Calculated properties

| formula | symmetry | case | method | remark | isotropic ⁶⁹Ga hyperfine coupling a [MHz] | axial ⁶⁹Ga hyperfine coupling b (A∥ = a + 2b) [MHz] |
|---|---|---|---|---|---|---|
| wurtzite gallium nitride | P63mc, hexagonal | gallium-on-nitrogen antisite defect, charge -1, spin 1/2, about Cs symmetry, nucleus: Ga with 4 Ga at 2.20 to 2.26 Å, part of the defect and with the most spin | HSE06 | the isotropic part lacks core polarization | -70.8 | 137 |
| β-Ga2O3 | C2/m | vacancy of Ga, charge -1, spin 1, on the Ga site with 4 O at a mean 1.84 Å, about C2h symmetry, nucleus: Ga with 6 O at 1.97 to 2.03 Å, part of the defect, 3.72 Å from the atom with the most spin | DD-PBE0 on HSE06 geometries | the isotropic part lacks core polarization | -1.72 | 0.38 |
| IGZO (InGaZnO4) | P2/m, monoclinic | zinc–nitrogen defect pair (Zn_Ga–N_O), Ga and Zn ordered in rows, charge +3, spin 1/2, on the O site with 1 Ga and 3 In at a mean 2.15 Å, about C1 symmetry, nucleus: Ga with 5 O at 1.85 to 2.23 Å, 3.52 Å from the atom with the most spin | PBEsol on HSE06 geometries | the isotropic part lacks core polarization | 0.96 | 0.40 |